Simulation summary

At the harmonic transition-state theory on rev-vdW-DF2 level, breakdown of Ti(NH2)Br4 already adsorbed on N/Ti-terminated TiN(100) into TiBr4* and NH2* (remark: this method missed its lab check on barriers) shows a log10 of the forward rate constant in s⁻¹ (200 °C) of 1.0, a log10 of the forward rate constant in s⁻¹ (300 °C) of 3.1, a log10 of the forward rate constant in s⁻¹ (400 °C) of 4.5 and a log10 of the backward rate constant in s⁻¹ (300 °C, per site at unit coverages) of 2.0.
According to DD-r²SCAN, the carbon interstitial (C_i) in monoclinic HfO2 (total magnetic moment 1 μB for q = -3 and 0 μB for q = -4, metastable configuration at q = -3) (remark: one charge is never the lowest (negative U); the same atoms are lower as another defect; an unsure charge correction; the host also self-traps holes; such values missed their lab check) has an emission width at 0 K (hole capture at charge -4) of 0.48 eV.
According to r²SCAN, an O atom (bonded to 2 In and 1 Ga; 3.00 Å from the defect) at interstitial H (charge -1; as a hydroxyl; nearest metals Ga at 2.5 Å, Ga at 2.5 Å, Ga at 2.5 Å, In at 2.5 Å and Ga at 3.1 Å) in amorphous In-Ga oxide (In:Ga = 1:1) (remark: such values missed their lab check; a learned potential made the glass; metals trap two of the electrons, and in HSE06 such forms are almost never as stable as charge +1; includes a lasting rearrangement of the glass) has a quadrupole coupling C_Q of ¹⁷O of 4.41 MHz and a field-gradient asymmetry η of 0.54.
At the RPBE level, the Σ51 (551)[1-10] symmetric tilt grain boundary in bcc W (remark: not checked against measurements; may depend on the cell's size) shows a work of separation of 4.46 J/m².
According to PBE0-D3(BJ)//ωB97X-D3(BJ), the dissociative attachment of a free electron to WF3Cl2 (gas phase, products WF3Cl⁻ and Cl) (remark: not checked against measurements) has a thermochemical threshold energy at 0 K of 1.26 eV.
At the optB88-vdW//rev-vdW-DF2 level, MoO2Cl2 on H-precovered Mo(110) (5.3 H/nm²) (1.12 nm² of surface per periodic cell) (remark: the same calculation in rev-vdW-DF2 missed its lab check on clean surfaces; it may split as it lands) shows an adsorption energy (negative if bound) of -4.89 eV and a change in adsorption energy from the clean surface (positive if weaker) of 0.05 eV.
According to ωB97M-V//r²SCAN+rVV10, the reaction OH* + MeSH → SMe* + H2O (MeSH = methanethiol) on OH-terminated amorphous Al2O3 (7.2 OH nm⁻²) (cell footprint 1.11 nm²) (remark: not checked against measurements; one patch of a glass that a learned potential made; the product isn't quite the equation's; the slab has a lower form) has a reaction energy (from the separated reactants to the separated products) of 0.14 eV.
At the ωB97M-V/SMD//B3LYP-D4 level, the transition state in the aqueous oxidation of the Ge-Si bond of GeH2(SiH3)-SiH3 (a cluster model of SiGe) by Cl2 (3 further explicit waters, etchant at 1 mol/L, one-step oxidation; at this point: Ge-Cl forms, Si-Cl forms, Ge-Si breaks and Cl-Cl breaks) shows a Ge-Si Wiberg bond order (bond to the leaving group) of 0.74, an intrinsic atomic orbital charge on the central Ge of 0.09 e, an intrinsic atomic orbital charge on the leaving Si of 0.52 e and a Ge-Cl Wiberg bond order (forming bond) of 0.23.
At the r²SCAN on r²SCAN+rVV10 geometries level, a polar o-phase (Pca21) Hf0.5Zr0.5O2 (001) film with 6 layers of metal ions and vacuum on both sides (polar axis c, Hf and Zr in alternate planes, with 1 × (O replaced by NH) on each face per 26 Å² cell, faces named by its polarization as cut) (remark: not checked against measurements; the film left that phase as it relaxed, and what it became depends on the search; sensitive to the arrangement of H) shows a vacuum level at the polarization's positive face minus that at its negative face of 0.32 eV.
At the r²SCAN with semicore states level, an O atom (bonded to 3 In at 2.08 to 2.12 Å) in amorphous In-Ga-Zn oxide (In:Ga:Zn = 2:1:1) (defect-free, quenched sample 5) (remark: such values missed their lab check; a learned potential made the glass) shows a quadrupole coupling C_Q of ¹⁷O of 5.49 MHz.
According to transition-state theory on PBE0-D3(BJ), the gas-phase reaction Ru(MeCp)(dmpd) + H2 → Ru(dmpd)H + MeCpH (dmpd: 2,4-dimethylpentadienyl) (remark: not checked against measurements; the saddle lies below the separated products; oxidative addition wasn't searched) has a log10 of the rate per molecule in s⁻¹ under 100 Pa of the co-reactant (200 °C) of -20.9, a log10 of the rate per molecule in s⁻¹ under 100 Pa of the co-reactant (300 °C) of -15.4 and a log10 of the rate per molecule in s⁻¹ under 100 Pa of the co-reactant (400 °C) of -11.6.
At the ωB97M-V//ωB97X-D3(BJ) level, the gas-phase dissociative electron attachment e⁻ + AlH2(NMe3) → AlH(NMe3)⁻ (as loosely held pieces) + H (remark: not checked against measurements) shows a thermochemical threshold energy at 0 K of 2.87 eV.